Task: estimate the PBEsol result for the (010) surface of Fe5Ni6Cu (Cmmm) (10.5 Å film).
Answer: surface energy γ 2.78 J m-2

Q: What does PET-MAD-S 1.6 (machine-learned potential) give for the point defect W_Hf (14-fold site) in Al2Cu3NiHf2 (P3m1) (substitution level 1/8)?
A: The substitution energy is 2.36 eV.

Q: What does rVV10 give for a 2D form of MoSSe (Pmmn) (thickness of 4 layers)?
A: The cleaving energy is 0.48 J m-2.

Task: estimate the r²SCAN result for the (010) surface of In2F3 (C2/m) (4.3 Å film).
Answer: mean nearest-neighbour distance 2.156 Å, film thickness measured between the outermost atomic centers 2.881 Å and minimum interatomic distance 2.055 Å

Q: What does OFR2 give for the point defect V_Au^× in SbAuF6 (P-1) (32 atoms per supercell, pure elements as reference) (remark: doubtful: it includes the strain energy of another functional's geometry)?
A: The formation enthalpy is -0.55 eV.

Task: estimate the PBEsol result for B substituting for Zn in Rb2ZnPo2 (Ibam) (1 in 6).
Answer: substitution energy 3.42 eV

Task: estimate the WC result for the (110) surface plane of titanium monosulfide (TiS) (I41md) (11.3 Å thin film).
Answer: ionization potential (IP) 3.03 eV

Q: What does r²SCAN give for the point defect Al_Zn (site 1 of 2) in BiZn2Au10 (P-1) (substitution level 1/4)?
A: The electronic density of states near the Fermi level (within about 0.4 eV) is 0.306 states/eV per atom.

Q: What does MACE-MPA-0 (machine-learned potential) give for the point defect Mn_Pd in Ni6PdPt (P4/mmm) (substitution level 1/4)?
A: The substitution energy is -0.48 eV.

Q: What does PBEsol give for the Pd2AsTe(010) surface (P21/c) (6.4 Å thin film)?
A: The electronic density of states near the Fermi level (within about 0.2 eV) is 0.610 states/eV per atom.

Q: What does r²SCAN give for a neutral Ga vacancy (site 2 of 2) in InGaAs2 (I-42m) (32-atom cell, from the pure elements)?
A: The formation enthalpy is 3.64 eV.

Task: estimate the HSE06 result for the Ti2Zr2C3(010) surface (C2/m) (4.8 Å thin film).
Answer: calculated E_g 0.00 eV